First-principles data

formula, space group, functional, theoretical VBM–CBM gap [eV]
RuCo4Ni intermetallic, "Amm2, No. 38", GGA-PBEsol, 0.00